Relaxed structures from a DFT study of the reaction Cu(acac)2* → Cu(acac)* + acac* on Al-terminated θ-CuAl2(001) precovered with 1.6 CH3CH(CH2)CH3 per nm²

They can include metastable forms and reference structures, such as a clean host or a free molecule. Learned potentials proposed many of the starting structures, and made any amorphous part.

A slab (Al80C12Cu30H27), relaxed in rev-vdW-DF2 with the first 60 atoms held:
149
Lattice="13.5152 0 0 0 13.5152 0 0 0 25" pbc="T T F"
Al 2.275 0.068 6
Al 5.474 0.428 6
Al 13.447 2.275 6
Al 3.131 2.635 6
Al 7.681 2.771 6
Al 10.88 3.131 6
Al 5.338 4.978 6
Al 8.537 5.338 6
Al 13.087 5.474 6
Al 2.771 5.834 6
Al 10.744 7.681 6
Al 0.428 8.041 6
Al 4.978 8.177 6
Al 8.177 8.537 6
Al 2.635 10.384 6
Al 5.834 10.744 6
Al 10.384 10.88 6
Al 0.068 11.24 6
Al 8.041 13.087 6
Al 11.24 13.447 6
Cu 0 0 7.218
Cu 9.461 1.352 7.218
Cu 5.406 2.703 7.218
Cu 1.352 4.055 7.218
Cu 10.812 5.406 7.218
Cu 6.758 6.758 7.218
Cu 2.703 8.109 7.218
Cu 12.164 9.461 7.218
Cu 8.109 10.812 7.218
Cu 4.055 12.164 7.218
Al 3.987 0.924 8.435
Al 7.186 1.284 8.435
Al 11.736 1.419 8.435
Al 1.419 1.779 8.435
Al 9.393 3.627 8.435
Al 12.591 3.987 8.435
Al 3.627 4.122 8.435
Al 6.826 4.482 8.435
Al 1.284 6.33 8.435
Al 4.482 6.69 8.435
Al 9.033 6.826 8.435
Al 12.232 7.186 8.435
Al 6.69 9.033 8.435
Al 9.889 9.393 8.435
Al 0.924 9.529 8.435
Al 4.122 9.889 8.435
Al 12.096 11.736 8.435
Al 1.779 12.096 8.435
Al 6.33 12.232 8.435
Al 9.529 12.591 8.435
Cu 0 0 9.653
Cu 9.461 1.352 9.653
Cu 5.406 2.703 9.653
Cu 1.352 4.055 9.653
Cu 10.812 5.406 9.653
Cu 6.758 6.758 9.653
Cu 2.703 8.109 9.653
Cu 12.164 9.461 9.653
Cu 8.109 10.812 9.653
Cu 4.055 12.164 9.653
Al 2.271 0.091 10.802
Al 5.503 0.419 10.81
Al 13.435 2.292 10.795
Al 3.123 2.626 10.824
Al 7.693 2.778 10.812
Al 10.916 3.129 10.774
Al 5.344 4.99 10.831
Al 8.542 5.318 10.812
Al 2.803 5.826 10.801
Al 10.689 7.707 10.774
Al 0.407 7.983 10.77
Al 5.012 8.195 10.782
Al 2.604 10.402 10.821
Al 5.843 10.716 10.776
Al 10.405 10.918 10.763
Al 8.054 13.074 10.843
Al 11.258 13.44 10.828
Al 13.077 5.42 10.896
Al 8.131 8.558 10.895
Al 0.029 11.268 10.886
Cu 9.482 1.319 12.128
Cu 5.406 2.704 12.138
Cu 1.333 4.064 12.145
Cu 10.849 5.384 12.136
Cu 2.744 8.131 12.109
Cu 12.179 9.502 12.119
Cu 8.103 10.796 12.135
Cu 4.058 12.147 12.118
Cu 6.785 6.78 12.15
Cu 13.477 13.506 12.152
Al 11.814 1.675 12.994
Al 1.251 6.399 13.035
Al 9.112 6.894 13.03
Al 0.967 9.556 13.038
Al 4.412 9.804 12.993
Al 9.763 12.493 12.996
Al 3.908 0.929 13.066
Al 7.181 1.219 13.079
Al 1.412 1.782 13.098
Al 9.418 3.596 13.079
Al 3.642 4.212 13.072
Al 6.93 4.455 13.071
Al 4.512 6.7 13.099
Al 12.255 7.224 13.054
Al 9.933 9.408 13.064
Al 1.783 12.069 13.07
Al 6.334 12.243 13.076
Al 12.674 4.212 13.545
Al 12.301 11.649 13.538
Al 6.966 8.965 13.563
H 11.361 0.469 15.434
H 9.358 9.704 15.377
C 12.923 4.589 15.518
C 7.398 8.778 15.535
H 7.654 11.54 15.527
C 12.591 11.5 15.534
H 10.153 4.446 15.554
H 0.438 4.975 15.626
H 11.731 6.401 15.552
H 7.609 7.704 15.69
H 13.351 10.716 15.702
H 0.271 13.301 15.678
H 12.916 3.606 16.03
H 11.648 11.11 15.966
H 6.46 8.983 16.087
C 8.529 9.629 16.131
C 11.934 5.531 16.221
C 13 12.786 16.271
C 11.819 0.233 16.412
C 8.073 11.056 16.426
C 10.598 4.838 16.486
H 8.905 11.683 16.784
H 12.121 1.184 16.878
H 9.863 5.523 16.94
H 11.028 13.298 17.036
H 9.551 7.983 17.133
H 10.736 3.984 17.17
H 7.287 11.055 17.2
H 13.447 6.653 17.324
C 9.152 8.981 17.371
C 12.516 6.1 17.52
H 0.968 11.83 17.559
C 0.083 12.478 17.649
H 9.976 9.592 17.774
H 11.808 6.785 18.014
H 12.75 5.285 18.225
H 8.395 8.862 18.163
H 0.385 13.4 18.172
H 12.86 11.955 18.28
